According to BLYP, Cd substituting for Si in SiC2N4 (Pn-3m) (1 in 4) (remark: doubtful: it includes the strain energy of another functional's geometry) has a substitutional energy of 5.86 eV.

At the r²SCAN+rVV10 level, Hf$_{\mathrm{Ti}}$ in SnB$_2$TiO$_6$ (No. 148) (substitution level 1/4) shows a substitutional energy of -1.26 eV.